Ba8 Mn8 O21 (C2, monoclinic), (111) surface by r2SCAN meta-GGA → surface energy 1.0 J/m2
Ce1 Fe9 Y2 (R-3m, rhombohedral), (02-21) surface by r2SCAN meta-GGA → surface energy 1.6 J/m2
HgNiO3 (R-3c), (12-32) surface by r2SCAN meta-GGA (remark: perhaps lowered by a distortion) → surface energy 0.8 J/m2
B4 C3 Hf1 Ta2 W2 (P-6m2, hexagonal), (10-12) surface by DFT (PBEsol) → surface energy 3.5 J/m2
Ge2TcO6 (P-31m), (2-1-12) surface by r2SCAN meta-GGA → surface energy 1.8 J/m2
Mn2 Pt1 Rh1 (I4/mmm, tetragonal), (101) surface by r2SCAN meta-GGA → surface energy 2.3 J/m2
Al1 O2 Pt3 (P3m1, trigonal), (01-12) surface by r2SCAN meta-GGA → surface energy 1.6 J/m2
C1 Fe6 Ta2 (I4/mmm, tetragonal), (101) surface by r2SCAN meta-GGA → surface energy 2.7 J/m2